First-principles data

| formula | space group | system | theory | result | lab value |
|---|---|---|---|---|---|
| RhCoAs | Pnma, No. 62 | - | DFT (r2SCAN) | mass density 10.13 g/cm³; energy relative to competing phases 115 meV atom⁻¹; cohesive energy E_c 4.60 eV/atom; DOS at E_F 0.52 per eV per atom | - |
| FeMn₄V₅ | R3̄m, No. 166 | - | DFT (r2SCAN) | net spin moment 0.18 μ_B/atom | - |
| IrNbTa | Cmmm, No. 65 | - | DFT (r2SCAN) | shear modulus of elasticity 122 GPa; modulus of elasticity 316 GPa | - |
| Nb2O5 | P42/m | - | DFT (r2SCAN) | average surface energy γ_avg of the Wulff particle 0.60 J/m2; percentage of total facet area from the dominant form in the equilibrium morphology 74 %; flatness of the equilibrium crystal habit 1; particle elongation (Gibbs–Wulff construction) 2.04; 5 nm particle formation energy -2.742 eV/atom | - |
| LiMgOF | P4/mmm | - | DFT (r2SCAN) | ΔE_f -3.01 eV/atom | - |
| Bi2S3 | P63mc | - | rev-vdW-DF2 | mass density 6.48 g/cm³; energy relative to competing phases 20 meV atom⁻¹ | Bi2S3 (orthorhombic, Pnma): density 6.78 g/cm³ (298 K) |
| MoIr5Pt3 | P42/mcm | - | DFT (r2SCAN) | net spin moment 0.00 μ_B/atom | - |
| VTaO₅ | Pnma, No. 62 | (100) facet | the study of adsorption in HSE06+D4 (starting from r²SCAN's structures) | E_ads(H) from HSE06+D4 -0.50 eV | - |
| SnRh₂As | P2₁/m, No. 11 | (011) facet | r²SCAN+rVV10 | electron work function 4.73 eV | - |
| Hf2Pb2C | R-3m | - | vdW-DF-cx | volume 20.4 Å³ per atom | - |
| Na₂La₂CuB₃O₉ | Ima2, No. 46 | - | DFT (r2SCAN) | calculated band-gap energy 2.40 eV | - |
| MnSb₁₀Te₇ | P3̄m1, No. 164 | - | r²SCAN+rVV10 | volume 31.0 Å³ per atom | - |
| TaSi₃₈BC₄₀ | Pmm2, No. 25 | - | r²SCAN+rVV10 | mass density 3.50 g/cm³; cohesive energy E_c 6.60 eV/atom | - |
| InBe₂CuTe₄ | I4̄2m, No. 121 | H in an interstitial position | r²SCAN, against HSE06's band edges | donor CTL below the CB minimum 1.02 eV; acceptor level above the VBM 0.54 eV; depth of the deepest CTL from the closest band edge 0.54 eV; formation energy of H_i⁺ at the VBM 1.49 eV | - |
| Ir₂CoW | Cmcm, No. 63 | - | DFT (r2SCAN) | mass density 19.03 g/cm³; energy relative to competing phases 25 meV atom⁻¹; cohesive energy E_c 6.99 eV/atom; DOS at E_F 0.49 per eV per atom | - |
| Cu4Al4TeS7 | P1 | - | SCAN | ΔE_f -0.86 eV/atom | - |